First-principles data

gaseous LaCl3(NMe3), name: trichloro(trimethylamine)lanthanum by ωB97X-D3(BJ) -> centre-to-ligand La–Cl distance 2.630 Å, distance between the lanthanum and nitrogen atoms 2.549 Å, Cl–La–Cl angle 120 degrees, Cl-La-N bond angle 93 degrees